At the r2SCAN level, CoNiSi2 (P21) (remark: doubtful: it includes the strain energy of another functional's geometry) shows an energy of formation of -0.46 eV per atom. At the vdW-DF level, cubic MoSBr (F-43m, no. 216) shows a volume of 22.3 Å³ per atom. In experiments on unstrained CdGa2Se4 (defect chalcopyrite, I-4), the band gap is 2.43 eV (298 K). At the HSE06@PBE level, defect chalcopyrite CdGa2Se4 ((001) biaxial strain, ε∥ = -3%, ε⊥ = 0) shows a theoretical band gap of 2.35 eV. At the LDA level, orthorhombic Pb3HfSn2O9 (lead hafnium tin oxide) (Cmmm, no. 65) shows an energy of formation of -2.12 eV per atom. At the PBE level, MgZnSSe (P3m1) (-2% biaxial strain in the (0001) plane) shows a lattice constant a of 3.957 Å, a lattice constant c of 26.84 Å, a density of 3.663 g/cm³, a mean distance to the nearest neighbour of 2.428 Å, a shortest distance from Mg to its first shell of neighbours of 2.434 Å and a longest distance from Mg to its first shell of neighbours of 2.582 Å. According to SCAN, orthorhombic MgZn3O4 (magnesium zinc oxide) (Pmm2, no. 25) (under biaxial strain of +0.75% in the (001) plane) (remark: doubtful) has a hole mass (harmonic mean over directions) of 0.708 m_e. According to PBE+D4, rock-salt InN (Fm-3m) has a density of states within about 0.4 eV of the Fermi level of 0.038 states/eV per atom, a shear modulus (Hill average) of 102.1 GPa, a Young's modulus (Hill average) of 254.8 GPa, a Poisson's ratio (Hill average) of 0.248, a longitudinal speed of sound in a polycrystal of 6.056 km/s and a transverse speed of sound in a polycrystal of 3.507 km/s. At the PBEsol level, In2Ga2SbBi3 (Pm) (-2.4% biaxial strain in the (001) plane) (remark: doubtful) shows a density of states within about 0.2 eV of the Fermi level of 0.338 states/eV per atom. According to PET-OMAD-S (machine-learned potential), rhombohedral HgZnSSe (R3m, no. 160) (-1.2% [0001] uniaxial strain) has an energy relative to the unstrained cell of 0.912 meV/atom and a uniaxial stress, positive in tension of -1.018 GPa. According to r2SCAN, orthorhombic In2PAs (Pmn2_1, no. 31) (+0.75% [010]/[001] shear strain) has an energy relative to the unstrained cell of 0.123 meV/atom and a shear stress of 0.194 GPa. According to r2SCAN, trigonal Ti3Mo3Al2C4 (titanium molybdenum aluminum carbide) (P3m1, no. 156) (under 7.5 GPa) has a change in volume of -3.365 %. According to MACE-MPA-0 (machine-learned potential), trigonal MoSSe (P-3m1, no. 164) (remark: doubtful: it includes the strain energy of another functional's geometry) has an energy of formation of -0.73 eV per atom. According to PBE0@PBE, Pb2BiNbO6 (Pmm2) has a theoretical smallest direct gap of 3.193 eV. At the GW (G0W0@PBE) level, monoclinic Ge3SiO8 (C2/m, no. 12) ([100] axis strained by -2.4%, remaining dimensions unchanged) shows a theoretical band gap of 4.96 eV. In the lab, K0.5Bi0.5TiO3 (alloy, P4mm) shows an optical gap of 3.01 eV (ceramic, direct, (αhν)^2 plot, UV-visible Tauc plot). According to LDA, orthorhombic KBiTi2O6 (potassium bismuth titanium oxide) (Pmm2, no. 25) has a theoretical smallest direct gap of 2.685 eV. According to PBE, a two-dimensional crystal of SnSe (tin selenide) (-2% equibiaxial in-plane strain) has a hole mass (harmonic mean over directions) of 0.100 m_e, an energy relative to the unstrained cell of 6.505 meV/atom and a mean in-plane stress, positive in tension of -1.184 N/m.